First-principles data

## O-vacancy defect in low-density a-InGaZnO₄ (4.75 g cm⁻³), realization no. 5 of the 168-atom cell
HSE06 (relaxed in HSE06) + transition-state theory with r²SCAN prefactors results
remark: a learned potential made the glass; not checked against measurements; corrected for the glass's own relaxation
log10 of the defect's diffusivity in cm²/s (charge +2, at 100 °C): -20.9
log10 of the defect's diffusivity in cm²/s (charge +2, at 200 °C): -16.8
log10 of the defect's diffusivity in cm²/s (charge +2, at 300 °C): -14.2
log10 of the defect's diffusivity in cm²/s (charge +2, at 400 °C): -12.3